When the reaction I2* → 2 I* on Al/Ni-terminated NiAl(110) is calculated with harmonic transition-state theory on r2SCAN+rVV10//rev-vdW-DF2 (remark: the same calculation in rev-vdW-DF2 missed its lab check on barriers; no saddle, as the path falls straight to the products; a reactant or product has no intact minimum), the log₁₀(k_−1/s⁻¹), reverse step, per site with θ = 1 for each reacting adsorbate, T = 300 °C is -7.0.